Relaxed structures from a DFT study of interstitial O at the Lomer edge dislocation in Ge (Fd-3m)

They can include metastable forms and reference structures, such as a clean host or a free molecule. Learned potentials proposed many of the starting structures, and made any amorphous part.

The defect in the dipole's cell (Ge560O), relaxed in r2SCAN:
561
Lattice="19.962 -20.1924 -2.0262 19.9653 20.1924 1.9898 0 0 16.0607" pbc="T T T"
Ge 20.047 -18.038 -0.019
Ge 18.169 -16.552 -0.018
Ge 22.151 -16.592 -0.021
Ge 20.488 -12.272 -0.019
Ge 24.5 -12.27 -0.024
Ge 16.585 -12.215 -0.015
Ge 12.66 -12.089 -0.012
Ge 10.648 -10.765 -0.01
Ge 14.662 -10.766 -0.014
Ge 18.557 -10.795 -0.016
Ge 22.497 -10.821 -0.022
Ge 26.569 -10.845 -0.026
Ge 8.661 -6.775 -0.008
Ge 12.646 -6.774 -0.012
Ge 16.514 -6.61 -0.014
Ge 20.377 -6.492 -0.02
Ge 33.02 -6.524 -0.031
Ge 24.391 -6.447 -0.024
Ge 28.479 -6.293 -0.027
Ge 10.652 -5.474 -0.01
Ge 6.803 -5.265 -0.008
Ge 14.505 -5.265 -0.012
Ge 18.344 -5.056 -0.018
O 31.917 -5.129 -0.032
Ge 22.309 -5.029 -0.021
Ge 26.343 -4.94 -0.025
Ge 30.264 -4.47 -0.029
Ge 9.399 -1.31 -0.01
Ge 11.89 -1.311 -0.011
Ge 5.639 -0.821 -0.005
Ge 15.647 -0.819 -0.016
Ge 1.607 -0.747 -0.003
Ge 19.675 -0.743 -0.018
Ge 23.709 -0.685 -0.021
Ge 37.492 -0.697 -0.036
Ge 33.385 -0.553 -0.032
Ge 27.789 -0.521 -0.025
Ge 19.685 -19.448 1.989
Ge 22.333 -15.158 1.986
Ge 18.354 -15.135 1.99
Ge 20.392 -13.7 1.988
Ge 24.423 -13.738 1.983
Ge 16.516 -13.586 1.993
Ge 10.649 -9.43 1.998
Ge 14.663 -9.427 1.994
Ge 18.557 -9.401 1.992
Ge 22.497 -9.368 1.985
Ge 26.572 -9.339 1.98
Ge 30.613 -9.338 1.976
Ge 8.638 -8.105 2
Ge 12.659 -8.104 1.996
Ge 16.586 -7.98 1.993
Ge 20.484 -7.919 1.989
Ge 24.496 -7.915 1.983
Ge 28.582 -7.815 1.982
Ge 10.646 -4.173 1.997
Ge 6.875 -3.904 1.999
Ge 14.418 -3.904 1.995
Ge 18.163 -3.639 1.99
Ge 22.136 -3.596 1.988
Ge 26.234 -3.479 1.988
Ge 34.95 -3.512 1.964
Ge 30.478 -3.1 2.04
Ge 8.874 -2.597 1.998
Ge 12.416 -2.599 1.997
Ge 5.197 -2.218 2.003
Ge 16.091 -2.216 1.992
Ge 20.035 -2.15 1.99
Ge 24.044 -2.1 1.989
Ge 37.145 -2.118 1.969
Ge 32.962 -1.977 1.964
Ge 28.155 -1.896 2.02
Ge 8.275 1.972 2.001
Ge 13.013 1.973 1.994
Ge 4.106 2.112 2.005
Ge 17.182 2.115 1.99
Ge 21.201 2.16 1.988
Ge 25.145 2.234 1.988
Ge 36.062 2.218 1.973
Ge 28.834 2.608 1.98
Ge 32.376 2.595 1.98
Ge 10.643 3.242 1.997
Ge 6.303 3.497 2.001
Ge 14.984 3.497 1.994
Ge 19.098 3.602 1.991
Ge 23.075 3.649 1.988
Ge 26.831 3.909 1.982
Ge 34.38 3.899 1.978
Ge 30.61 4.176 1.98
Ge 8.62 7.827 1.999
Ge 12.678 7.824 1.996
Ge 16.768 7.911 1.993
Ge 20.775 7.919 1.988
Ge 24.673 7.981 1.983
Ge 28.602 8.103 1.981
Ge 10.649 9.33 1.997
Ge 14.701 9.329 1.995
Ge 18.766 9.366 1.991
Ge 22.703 9.4 1.985
Ge 26.598 9.425 1.983
Ge 24.765 13.581 1.983
Ge 16.969 13.716 1.992
Ge 20.921 13.694 1.988
Ge 22.939 15.135 1.986
Ge 15.035 15.192 1.993
Ge 19.004 15.157 1.99
Ge 20.047 -18.039 3.996
Ge 18.169 -16.553 3.997
Ge 22.152 -16.592 3.994
Ge 20.487 -12.273 3.996
Ge 24.499 -12.27 3.991
Ge 16.585 -12.215 4.001
Ge 12.661 -12.089 4.003
Ge 10.648 -10.765 4.005
Ge 14.663 -10.766 4.002
Ge 18.557 -10.796 3.999
Ge 22.496 -10.821 3.993
Ge 26.567 -10.844 3.989
Ge 8.65 -6.774 4.007
Ge 12.642 -6.773 4.003
Ge 16.516 -6.609 4.001
Ge 20.387 -6.492 3.996
Ge 24.417 -6.449 3.991
Ge 28.546 -6.297 3.989
Ge 32.656 -6.297 3.967
Ge 10.645 -5.474 4.005
Ge 6.787 -5.265 4.007
Ge 14.505 -5.265 4.003
Ge 18.349 -5.056 3.998
Ge 22.325 -5.031 3.994
Ge 34.822 -4.96 3.979
Ge 26.384 -4.949 3.99
Ge 30.585 -4.754 3.966
Ge 9.4 -1.31 4.006
Ge 11.891 -1.31 4.005
Ge 5.64 -0.821 4.011
Ge 15.647 -0.819 4
Ge 1.61 -0.747 4.013
Ge 19.675 -0.743 3.999
Ge 23.709 -0.685 3.998
Ge 37.495 -0.698 3.976
Ge 33.392 -0.564 3.974
Ge 27.775 -0.507 4.021
Ge 7.866 0.557 4.009
Ge 13.421 0.558 4.002
Ge 3.764 0.694 4.013
Ge 17.521 0.698 3.999
Ge 21.557 0.753 3.996
Ge 25.569 0.849 4.007
Ge 35.619 0.818 3.979
Ge 29.356 1.319 3.988
Ge 31.852 1.3 3.985
Ge 10.645 4.777 4.005
Ge 6.435 4.959 4.009
Ge 14.857 4.958 4.003
Ge 18.924 5.034 3.999
Ge 22.899 5.064 3.996
Ge 26.749 5.269 3.99
Ge 34.47 5.262 3.985
Ge 30.613 5.477 3.988
Ge 8.593 6.309 4.007
Ge 12.698 6.308 4.005
Ge 16.834 6.448 4.003
Ge 20.863 6.495 3.997
Ge 24.738 6.612 3.992
Ge 28.615 6.773 3.99
Ge 32.609 6.773 3.985
Ge 14.731 10.805 4.025
Ge 18.779 10.812 4.003
Ge 22.71 10.791 3.994
Ge 26.602 10.764 3.991
Ge 24.68 12.212 3.991
Ge 12.724 12.293 4.043
Ge 16.787 12.261 4.004
Ge 20.785 12.27 3.997
Ge 19.112 16.594 3.999
Ge 23.092 16.553 3.996
Ge 21.213 18.038 3.996
Ge 19.684 -19.447 6.004
Ge 22.333 -15.158 6.002
Ge 18.354 -15.136 6.005
Ge 20.392 -13.7 6.003
Ge 24.423 -13.737 5.998
Ge 16.515 -13.587 6.009
Ge 10.647 -9.428 6.013
Ge 14.662 -9.426 6.009
Ge 18.556 -9.401 6.007
Ge 22.496 -9.368 6
Ge 26.566 -9.339 5.996
Ge 30.605 -9.328 5.992
Ge 8.634 -8.104 6.014
Ge 12.657 -8.103 6.011
Ge 16.585 -7.98 6.008
Ge 20.483 -7.92 6.004
Ge 24.495 -7.917 5.999
Ge 28.577 -7.82 5.994
Ge 10.645 -4.173 6.013
Ge 6.873 -3.904 6.014
Ge 14.419 -3.904 6.011
Ge 18.166 -3.639 6.005
Ge 22.146 -3.597 6.002
Ge 26.258 -3.488 5.998
Ge 34.951 -3.498 5.988
Ge 30.607 -3.234 5.989
Ge 8.873 -2.598 6.013
Ge 12.417 -2.6 6.012
Ge 5.195 -2.219 6.018
Ge 16.093 -2.217 6.007
Ge 20.041 -2.152 6.005
Ge 24.059 -2.107 6.002
Ge 37.149 -2.113 5.985
Ge 28.224 -1.959 5.996
Ge 32.98 -1.971 5.987
Ge 8.275 1.972 6.016
Ge 13.013 1.973 6.01
Ge 4.106 2.112 6.02
Ge 17.182 2.115 6.006
Ge 21.202 2.16 6.004
Ge 25.142 2.238 6.011
Ge 36.062 2.216 5.988
Ge 28.837 2.608 5.996
Ge 32.379 2.592 5.992
Ge 10.643 3.242 6.013
Ge 6.303 3.497 6.016
Ge 14.984 3.497 6.011
Ge 19.098 3.602 6.008
Ge 23.073 3.652 6.007
Ge 26.833 3.909 5.998
Ge 34.382 3.898 5.991
Ge 30.613 4.175 5.995
Ge 8.619 7.829 6.015
Ge 12.675 7.829 6.011
Ge 16.772 7.904 6.019
Ge 20.774 7.92 6.005
Ge 24.674 7.981 6
Ge 28.602 8.103 5.997
Ge 10.643 9.338 6.013
Ge 14.709 9.319 6.027
Ge 18.766 9.364 6.011
Ge 22.703 9.399 6.002
Ge 26.599 9.426 5.999
Ge 24.743 13.583 5.998
Ge 16.837 13.737 6.006
Ge 20.868 13.7 6.004
Ge 22.906 15.134 6.002
Ge 18.927 15.158 6.004
Ge 20.047 -18.039 8.012
Ge 18.17 -16.553 8.012
Ge 22.151 -16.592 8.009
Ge 20.487 -12.273 8.011
Ge 24.498 -12.27 8.006
Ge 16.584 -12.215 8.016
Ge 12.66 -12.089 8.018
Ge 10.647 -10.764 8.02
Ge 14.662 -10.766 8.016
Ge 18.556 -10.796 8.014
Ge 22.495 -10.821 8.008
Ge 26.565 -10.844 8.004
Ge 8.649 -6.774 8.022
Ge 12.642 -6.772 8.018
Ge 16.516 -6.609 8.016
Ge 20.389 -6.492 8.011
Ge 24.421 -6.449 8.006
Ge 28.554 -6.301 8.003
Ge 32.658 -6.304 7.999
Ge 10.645 -5.474 8.02
Ge 6.785 -5.265 8.022
Ge 14.505 -5.266 8.018
Ge 18.351 -5.057 8.013
Ge 22.328 -5.032 8.009
Ge 26.393 -4.952 8.005
Ge 34.819 -4.957 7.998
Ge 30.604 -4.767 8.001
Ge 9.399 -1.31 8.02
Ge 11.891 -1.311 8.02
Ge 5.638 -0.822 8.026
Ge 15.649 -0.82 8.014
Ge 1.607 -0.748 8.028
Ge 19.679 -0.744 8.012
Ge 23.718 -0.689 8.009
Ge 37.493 -0.696 7.994
Ge 33.388 -0.558 7.998
Ge 27.821 -0.547 8.005
Ge 7.865 0.556 8.024
Ge 13.421 0.557 8.016
Ge 3.762 0.694 8.027
Ge 17.523 0.696 8.013
Ge 21.563 0.75 8.009
Ge 25.592 0.829 8.007
Ge 35.618 0.82 7.996
Ge 29.36 1.315 8.002
Ge 31.853 1.308 8.001
Ge 10.645 4.779 8.021
Ge 6.435 4.96 8.024
Ge 14.855 4.959 8.018
Ge 18.924 5.032 8.017
Ge 22.895 5.069 8.01
Ge 26.75 5.27 8.005
Ge 34.47 5.259 8
Ge 30.615 5.476 8.002
Ge 8.592 6.311 8.022
Ge 12.695 6.311 8.019
Ge 16.835 6.445 8.024
Ge 20.86 6.497 8.013
Ge 24.739 6.612 8.007
Ge 28.617 6.773 8.004
Ge 32.611 6.773 8
Ge 18.76 10.822 8.014
Ge 22.699 10.795 8.008
Ge 26.596 10.766 8.006
Ge 14.684 10.854 8.014
Ge 24.672 12.213 8.006
Ge 16.757 12.272 8.015
Ge 20.769 12.273 8.01
Ge 12.665 12.378 8.009
Ge 19.104 16.592 8.013
Ge 23.087 16.552 8.01
Ge 21.209 18.037 8.01
Ge 19.684 -19.447 10.02
Ge 22.333 -15.158 10.017
Ge 18.354 -15.135 10.02
Ge 20.392 -13.7 10.018
Ge 24.423 -13.737 10.014
Ge 16.516 -13.586 10.024
Ge 10.647 -9.429 10.027
Ge 14.662 -9.426 10.024
Ge 18.556 -9.401 10.022
Ge 22.495 -9.368 10.015
Ge 26.566 -9.34 10.012
Ge 30.605 -9.328 10.011
Ge 8.634 -8.104 10.029
Ge 12.657 -8.103 10.026
Ge 16.585 -7.98 10.023
Ge 20.483 -7.92 10.019
Ge 24.495 -7.917 10.014
Ge 28.577 -7.82 10.011
Ge 10.645 -4.173 10.028
Ge 6.872 -3.904 10.029
Ge 14.419 -3.904 10.025
Ge 18.166 -3.639 10.02
Ge 22.146 -3.598 10.016
Ge 26.258 -3.487 10.012
Ge 34.951 -3.498 10.008
Ge 30.607 -3.235 10.014
Ge 8.873 -2.598 10.028
Ge 12.417 -2.6 10.027
Ge 5.194 -2.219 10.033
Ge 16.093 -2.217 10.022
Ge 20.041 -2.152 10.019
Ge 24.059 -2.107 10.016
Ge 37.149 -2.114 10.003
Ge 28.224 -1.959 10.013
Ge 32.98 -1.971 10.009
Ge 8.274 1.972 10.031
Ge 13.013 1.972 10.024
Ge 4.106 2.112 10.035
Ge 17.181 2.114 10.02
Ge 21.204 2.156 10.017
Ge 25.142 2.237 10.004
Ge 36.063 2.216 10.005
Ge 28.838 2.607 10.009
Ge 32.379 2.592 10.011
Ge 10.642 3.242 10.027
Ge 6.302 3.497 10.031
Ge 14.982 3.496 10.024
Ge 19.102 3.596 10.02
Ge 23.074 3.65 10.012
Ge 26.834 3.908 10.01
Ge 34.382 3.898 10.009
Ge 30.613 4.175 10.009
Ge 8.619 7.832 10.029
Ge 12.67 7.833 10.026
Ge 16.754 7.924 10.023
Ge 20.767 7.924 10.019
Ge 24.67 7.983 10.014
Ge 28.6 8.104 10.011
Ge 10.644 9.342 10.028
Ge 14.682 9.352 10.025
Ge 18.757 9.372 10.022
Ge 22.698 9.401 10.015
Ge 26.596 9.427 10.013
Ge 24.74 13.584 10.014
Ge 16.831 13.74 10.023
Ge 20.864 13.7 10.019
Ge 22.903 15.134 10.017
Ge 18.923 15.158 10.02
Ge 20.047 -18.038 12.027
Ge 18.169 -16.552 12.027
Ge 22.151 -16.592 12.024
Ge 20.487 -12.273 12.026
Ge 24.499 -12.27 12.022
Ge 16.585 -12.215 12.031
Ge 12.66 -12.09 12.033
Ge 10.648 -10.765 12.035
Ge 14.662 -10.766 12.031
Ge 18.556 -10.796 12.029
Ge 22.496 -10.821 12.023
Ge 26.567 -10.845 12.019
Ge 8.65 -6.774 12.037
Ge 12.642 -6.773 12.033
Ge 16.516 -6.61 12.031
Ge 20.387 -6.492 12.025
Ge 24.417 -6.449 12.021
Ge 28.546 -6.296 12.017
Ge 32.656 -6.297 12.032
Ge 10.645 -5.474 12.035
Ge 6.787 -5.265 12.037
Ge 14.505 -5.265 12.033
Ge 18.349 -5.056 12.028
Ge 22.325 -5.031 12.024
Ge 34.822 -4.96 12.017
Ge 26.384 -4.949 12.02
Ge 30.584 -4.754 12.036
Ge 9.4 -1.31 12.035
Ge 11.891 -1.311 12.034
Ge 5.639 -0.821 12.04
Ge 15.647 -0.82 12.029
Ge 1.609 -0.747 12.042
Ge 19.675 -0.744 12.026
Ge 23.709 -0.686 12.021
Ge 37.495 -0.698 12.013
Ge 33.392 -0.564 12.023
Ge 27.775 -0.507 11.989
Ge 7.866 0.556 12.038
Ge 13.421 0.557 12.031
Ge 3.763 0.694 12.042
Ge 17.521 0.697 12.027
Ge 21.558 0.751 12.025
Ge 25.569 0.848 12.008
Ge 35.619 0.818 12.013
Ge 29.356 1.318 12.016
Ge 31.852 1.3 12.018
Ge 10.644 4.778 12.035
Ge 6.435 4.959 12.038
Ge 14.855 4.959 12.031
Ge 18.924 5.032 12.023
Ge 22.899 5.063 12.022
Ge 26.749 5.269 12.018
Ge 34.47 5.261 12.015
Ge 30.613 5.476 12.016
Ge 8.591 6.311 12.035
Ge 12.695 6.311 12.033
Ge 16.834 6.446 12.023
Ge 20.862 6.493 12.023
Ge 24.738 6.611 12.019
Ge 28.615 6.773 12.018
Ge 32.609 6.773 12.015
Ge 18.759 10.823 12.029
Ge 22.699 10.795 12.023
Ge 26.596 10.766 12.021
Ge 14.684 10.854 12.036
Ge 24.672 12.213 12.021
Ge 16.757 12.273 12.031
Ge 20.77 12.273 12.026
Ge 12.664 12.378 12.042
Ge 19.104 16.592 12.028
Ge 23.087 16.552 12.025
Ge 21.209 18.037 12.025
Ge 19.683 -19.447 14.035
Ge 22.333 -15.158 14.032
Ge 18.354 -15.135 14.036
Ge 20.392 -13.7 14.033
Ge 24.423 -13.738 14.029
Ge 16.515 -13.587 14.039
Ge 10.649 -9.43 14.042
Ge 14.663 -9.427 14.039
Ge 18.557 -9.401 14.037
Ge 22.497 -9.368 14.031
Ge 26.571 -9.339 14.028
Ge 30.613 -9.339 14.027
Ge 8.638 -8.105 14.044
Ge 12.659 -8.104 14.041
Ge 16.586 -7.98 14.038
Ge 20.484 -7.919 14.034
Ge 24.496 -7.915 14.029
Ge 28.582 -7.815 14.024
Ge 10.645 -4.173 14.043
Ge 6.875 -3.904 14.044
Ge 14.418 -3.904 14.041
Ge 18.162 -3.639 14.035
Ge 22.136 -3.596 14.03
Ge 26.233 -3.48 14.022
Ge 34.949 -3.511 14.031
Ge 30.475 -3.099 13.963
Ge 8.874 -2.597 14.042
Ge 12.416 -2.599 14.042
Ge 5.197 -2.218 14.047
Ge 16.091 -2.216 14.037
Ge 20.035 -2.15 14.034
Ge 24.044 -2.101 14.03
Ge 37.144 -2.118 14.02
Ge 32.96 -1.977 14.032
Ge 28.153 -1.896 13.99
Ge 8.275 1.972 14.046
Ge 13.013 1.973 14.039
Ge 4.106 2.112 14.05
Ge 17.181 2.115 14.035
Ge 21.201 2.16 14.031
Ge 25.145 2.233 14.026
Ge 36.062 2.218 14.019
Ge 28.834 2.607 14.024
Ge 32.376 2.595 14.023
Ge 10.643 3.242 14.042
Ge 6.303 3.497 14.046
Ge 14.984 3.497 14.039
Ge 19.098 3.602 14.034
Ge 23.075 3.649 14.031
Ge 26.831 3.909 14.025
Ge 34.38 3.899 14.023
Ge 30.61 4.176 14.023
Ge 8.619 7.829 14.043
Ge 12.674 7.829 14.041
Ge 16.771 7.905 14.029
Ge 20.775 7.918 14.03
Ge 24.674 7.98 14.027
Ge 28.602 8.102 14.026
Ge 10.643 9.338 14.042
Ge 14.707 9.32 14.023
Ge 18.767 9.363 14.031
Ge 22.703 9.398 14.028
Ge 26.598 9.425 14.027
Ge 24.742 13.583 14.029
Ge 16.837 13.737 14.04
Ge 20.868 13.7 14.034
Ge 22.906 15.134 14.032
Ge 18.927 15.158 14.035
Ge 13.421 0.558 16.047
Ge 17.521 0.698 16.043
Ge 21.557 0.754 16.04
Ge 25.576 0.842 16.038
Ge 35.617 0.821 16.026
Ge 29.354 1.319 16.033
Ge 31.848 1.31 16.032
Ge 14.857 4.958 16.046
Ge 18.923 5.034 16.042
Ge 22.899 5.063 16.039
Ge 26.748 5.268 16.034
Ge 34.469 5.261 16.03
Ge 30.612 5.475 16.032
Ge 12.698 6.308 16.048
Ge 16.834 6.448 16.044
Ge 20.862 6.494 16.041
Ge 24.738 6.611 16.036
Ge 28.615 6.773 16.034
Ge 32.609 6.773 16.03
Ge 14.73 10.806 16.026
Ge 18.78 10.811 16.039
Ge 22.71 10.791 16.036
Ge 26.602 10.764 16.035
Ge 24.68 12.212 16.036
Ge 12.723 12.294 16.008
Ge 16.787 12.26 16.041
Ge 20.785 12.27 16.04
Ge 19.111 16.594 16.042
Ge 23.092 16.553 16.039
Ge 21.213 18.038 16.039
Ge 7.866 0.556 16.054
Ge 3.762 0.694 16.058
Ge 10.645 4.777 16.05
Ge 6.435 4.959 16.054
Ge 8.592 6.309 16.051
